Simulation summary

Formula & Symmetry & Case & Theory & Remark & Result \\
\hline
SrMgNiGa & R3m & - & r²SCAN+rVV10 & - & D(E) averaged from about 0.4 eV below to about 0.4 eV above EF 0.573 states/eV per atom \\
TaNb2WCo8 & P3m1 & neutral V(Nb) (next to 12 Co, 1 Nb and 3 Ta), 36-atom cell & HSE06 & - & D(E) averaged from about 0.4 eV below to about 0.4 eV above EF 0.538 states/eV per atom; spin polarization near EF -10.74 %; net spin magnetisation per cell 49.26 μB; max. atomic spin moment ms 2.134 μB \\
Ti3FeIr2 & P4/mmm & - & PBEsol & - & D(E) averaged from about 0.4 eV below to about 0.4 eV above EF 0.826 states/eV per atom \\
MgLa4Cu & P4/mmm & Au(Mg), 11.1% Au & HSE06 & - & D(E) averaged from about 0.4 eV below to about 0.4 eV above EF 1.008 states/eV per atom \\
D88 Ti5Si3 & - & Cu(Si), 16.7% Cu & r²SCAN & - & D(E) averaged from about 0.4 eV below to about 0.4 eV above EF 0.750 states/eV per atom \\
Zr3Ag3S8 & R-3m & Hf(Zr), 1 in 6 & HSE06 & doubtful: the cells may differ in a second way, such as a distortion that only some of them made, so their differences needn't come from the stated change & D(E) averaged from about 0.4 eV below to about 0.4 eV above EF 0.202 states/eV per atom \\
La2Pd4Al3Si & P-4m2 & neutral Al(La), 30-atom cell & HISS & - & D(E) averaged from about 0.4 eV below to about 0.4 eV above EF 0.434 states/eV per atom \\
ZrTi4Fe5 & P4/mmm & neutral Ti(Zr), 40-atom cell & HSE06 & doubtful & D(E) averaged from about 0.4 eV below to about 0.4 eV above EF 0.150 states/eV per atom \\
Ba3Zn11 & Immm & - & SG4 & - & D(E) averaged from about 0.4 eV below to about 0.4 eV above EF 0.481 states/eV per atom \\
InAuNiSn & P3m1 & neutral In-on-Ni antisite (next to 2 Au, 3 In and 3 Sn), 36-atom cell & HSE06 & - & D(E) averaged from about 0.4 eV below to about 0.4 eV above EF 0.348 states/eV per atom \\
ScFeSi & P4/nmm & Os(Fe), 1 in 8 & HSE06 & - & D(E) averaged from about 0.4 eV below to about 0.4 eV above EF 0.455 states/eV per atom \\
Mn2CoGe & F-43m & - & r²SCAN & doubtful: the run may have ended in a false, metastable or unconverged electronic or spin state & D(E) averaged from about 0.4 eV below to about 0.4 eV above EF 0.603 states/eV per atom; spin polarization near EF -38.65 % \\